First-principles data

We ran GGA-PBEsol on PtPd5 (Cmmm) and found that its density is 13.78 g/cm³, its mean distance to the nearest neighbour is 2.737 Å, its lattice constant a is 3.888 Å, its lattice constant b is 11.64 Å, its lattice constant c is 3.874 Å and its mean distance from the Pd site to its 12 nearest neighbours is 2.744 Å. When AlPSe3 (C2/m) is calculated with rVV10, the density is 3.736 g/cm³, the mean distance to the nearest neighbour is 2.406 Å, the lattice constant a is 17.08 Å, the lattice constant b is 3.524 Å, the lattice constant c is 10.03 Å and the β of the conventional cell is 119.8 °.